- In4N3P [R3m]: PET-OMat-S (machine-learned potential) average volume per atom 18.3 Å³ per atom